First-principles data

orthorhombic Nb5Cu intermetallic (space group Cmmm, orthorhombic); DFT (PBEsol); ΔEf 0.06 eV per atom